DFT results

At the PBE+D3(BJ) level, HAlO2 in Pmn21 shows a direction-averaged optical dielectric constant of 3.207 and a directionally averaged long-wavelength refractive index of 1.791. Measurements on HAlO2 (boehmite, Cmcm) find a refractive index of 1.624 (at 589 nm, single value).

At the GGA-PBE level, Zr3NiSi4 in Pm shows an atomic volume of 17 Å3/atom.

According to PW91, Co7Mo3Nb2Al in #160 has a near-Fermi-level density of states (DOS, window half-width ≈ 0.4 eV) of 1.167 states/eV per atom, a degree of spin polarisation around EF of -4.18 % and a highest spin magnetic moment among all atomic sites of 0.856 μB.

According to GGA-PBEsol, Ti3Hf in P63/mmc has an atomic volume of 18 Å3/atom.